Computed values

1. TiCrCo (Amm2, no. 38): r2SCAN magnetization M 0.21 μ_B/atom
2. Sr2MnAu3Sb4 (P-4m2, no. 115): r²SCAN+rVV10 magnetization M 0.00 μ_B/atom
3. chromium trifluoride (CrF3) (Pnma, no. 62): r²SCAN+U magnetization M 0.00 μ_B/atom
4. Ni14RhAu (Amm2, no. 38): r2SCAN magnetization M 0.70 μ_B/atom